[PBEsol on HSE06 geometries] α-quartz SiO2 [P3221], B on Si's site next to C on Si's site, charge 0, spin 1/2, about C1 symmetry, nucleus: O with 1 Si at 1.66 Å, with the most spin: isotropic ¹⁷O hyperfine constant A_iso = -20.3 MHz, ¹⁷O anisotropic hfi parameter (A∥ − a)/2 = -121 MHz, C_Q(¹⁷O) = -14.0 MHz, Voronoi spin population of the atom = 0.840 electrons